[GGA-PBEsol] Ni13Co2 [P-1]: K0 = 233 GPa
[r²SCAN] Mn2YC2 [Fddd]: K0 = 135 GPa
[r²SCAN] Heusler AlPd2Sc [Fm-3m]: K0 = 143 GPa
[r²SCAN] Sc2Hf2N3 [C2/m]: K0 = 190 GPa